Simulation summary

* LiTaO3 (lithium tantalum oxide) (space group No. 62): a search for hops corrected in HSE06 (with a learned potential, which alone relaxed some or all structures) (remark: here with no correction for the supercell's size) migration barrier for O by vacancies along the easiest path, by HSE06 0.26 eV
* Li3Co2Fe3O8 (lithium cobalt iron oxide) (space group No. 229), ion: O, by: vacancy, directions: 1: a search for hops corrected in HSE06 (with a learned potential, which alone relaxed some or all structures) (remark: here with no correction for the supercell's size) migration barrier for O by vacancies along the easiest path, by HSE06 2.54 eV
* Al4V2O9 (aluminum vanadium oxide) (space group No. 165): HSE06 (on a learned potential's structures, which DFT didn't relax again where its forces were small, with any size correction from that potential's own relaxations, and in HSE06's lattice) (remark: here with no correction for the supercell's size) migration barrier for O by vacancies along the easiest path, by HSE06 1.13 eV
* Al2WO6 (aluminum tungsten oxide) (space group No. 162), ion: O, by: vacancy, directions: 1: a search for hops corrected in HSE06 (with a learned potential, which alone relaxed some or all structures) (remark: here with no correction for the supercell's size) migration barrier for O by vacancies along the easiest path, by HSE06 1.87 eV
* Mn2SnO6 (manganese tin oxide) (space group No. 162), ion: O, by: vacancy, directions: 1: a search for hops corrected in HSE06 (with a learned potential, which alone relaxed some or all structures) (remark: here with no correction for the supercell's size) migration barrier for O by vacancies along the easiest path, by HSE06 1.95 eV
* MgNiO2 (magnesium nickel oxide) (space group No. 166), ion: O, by: vacancy, directions: 1: HSE06 (on a learned potential's structures, which DFT didn't relax again where its forces were small, with any size correction from that potential's own relaxations, and in HSE06's lattice) (remark: here with no correction for the supercell's size) migration barrier for O by vacancies along the easiest path, by HSE06 1.95 eV
* BaLaFeHfO6 (space group No. 7), ion: O, by: vacancy, directions: 1: HSE06 (on a learned potential's structures, which DFT didn't relax again where its forces were small, with any size correction from that potential's own relaxations, and in HSE06's lattice) (remark: here with no correction for the supercell's size) migration barrier for O by vacancies along the easiest path, by HSE06 0.60 eV
* Al2Cr4O9 (space group P-3c1): HSE06 (on a learned potential's structures, which DFT didn't relax again where its forces were small, with any size correction from that potential's own relaxations, and in HSE06's lattice) (remark: here with no correction for the supercell's size) migration barrier for O by vacancies along the easiest path, by HSE06 1.50 eV
* orthorhombic perovskite SrPbO3, ion: O, by: vacancy, directions: 1: a search for hops corrected in HSE06 (with a learned potential, which alone relaxed some or all structures) migration barrier for O by vacancies along the easiest path, by HSE06 0.41 eV
* TiVO3 (titanium vanadium oxide) (space group No. 161): HSE06 (on a learned potential's structures, which DFT didn't relax again where its forces were small, with any size correction from that potential's own relaxations, and in HSE06's lattice) migration barrier for O by vacancies along the easiest path, by HSE06 1.00 eV
* YScTiO5 (yttrium scandium titanium oxide) (space group No. 62), ion: O, by: vacancy, directions: 1: HSE06 (on a learned potential's structures, which DFT didn't relax again where its forces were small, with any size correction from that potential's own relaxations, and in HSE06's lattice) (remark: here with no correction for the supercell's size) migration barrier for O by vacancies along the easiest path, by HSE06 0.35 eV
* hexagonal ZnTiO3, ion: O, by: vacancy, directions: 1: a search for hops corrected in HSE06 (with a learned potential, which alone relaxed some or all structures) (remark: here with no correction for the supercell's size) migration barrier for O by vacancies along the easiest path, by HSE06 0.75 eV
* spinel Co3O4, ion: O, by: vacancy, directions: 1: HSE06 (on a learned potential's structures, which DFT didn't relax again where its forces were small, with any size correction from that potential's own relaxations, and in HSE06's lattice) migration barrier for O by vacancies along the easiest path, by HSE06 1.52 eV
* Cs2RaO2 (cesium radium oxide) (space group No. 166), ion: O, by: vacancy, directions: 1: a search for hops corrected in HSE06 (with a learned potential, which alone relaxed some or all structures) migration barrier for O by vacancies along the easiest path, by HSE06 0.38 eV
* O3-NaCrO2, ion: O, by: vacancy, directions: 1: HSE06 (on a learned potential's structures, which DFT didn't relax again where its forces were small, with any size correction from that potential's own relaxations, and in HSE06's lattice) (remark: here with no correction for the supercell's size) migration barrier for O by vacancies along the easiest path, by HSE06 1.69 eV
* La2HfO5 (lanthanum hafnium oxide) (space group No. 62), ion: O, by: vacancy, directions: 1: HSE06 (on a learned potential's structures, which DFT didn't relax again where its forces were small, with any size correction from that potential's own relaxations, and in HSE06's lattice) (remark: here with no correction for the supercell's size) migration barrier for O by vacancies along the easiest path, by HSE06 0.82 eV
* brookite TiO2, ion: O, by: vacancy, directions: 1: a search for hops corrected in HSE06 (with a learned potential, which alone relaxed some or all structures) migration barrier for O by vacancies along the easiest path, by HSE06 1.36 eV
* Mg7Zn3Ni5O15 (magnesium zinc nickel oxide) (space group No. 44): HSE06 (on a learned potential's structures, which DFT didn't relax again where its forces were small, with any size correction from that potential's own relaxations, and in HSE06's lattice) (remark: here with no correction for the supercell's size) migration barrier for O by vacancies along the easiest path, by HSE06 1.66 eV
* SrLaSnSbO7 (space group Imma), ion: O, by: vacancy, directions: 1: a search for hops corrected in HSE06 (with a learned potential, which alone relaxed some or all structures) (remark: here with no correction for the supercell's size) migration barrier for O by vacancies along the easiest path, by HSE06 1.53 eV
* orthorhombic NaTaO3 (space group No. 62), ion: O, by: vacancy, directions: 1: a search for hops corrected in HSE06 (with a learned potential, which alone relaxed some or all structures) (remark: here with no correction for the supercell's size) migration barrier for O by vacancies along the easiest path, by HSE06 0.52 eV
* LaGdUO6 (space group Imm2): a search for hops corrected in HSE06 (with a learned potential, which alone relaxed some or all structures) migration barrier for O by vacancies along the easiest path, by HSE06 0.44 eV
* MoO3 (molybdenum oxide) (space group No. 197), ion: O, by: vacancy, directions: 1: a search for hops corrected in HSE06 (with a learned potential, which alone relaxed some or all structures) migration barrier for O by vacancies along the easiest path, by HSE06 0.21 eV
* layered LiCrO2 (space group No. 166), ion: O, by: vacancy, directions: 1: HSE06 (on a learned potential's structures, which DFT didn't relax again where its forces were small, with any size correction from that potential's own relaxations, and in HSE06's lattice) (remark: here with no correction for the supercell's size) migration barrier for O by vacancies along the easiest path, by HSE06 1.95 eV
* Al2TeO6 (space group No. 162), ion: O, by: vacancy, directions: 1: a search for hops corrected in HSE06 (with a learned potential, which alone relaxed some or all structures) (remark: here with no correction for the supercell's size) migration barrier for O by vacancies along the easiest path, by HSE06 2.06 eV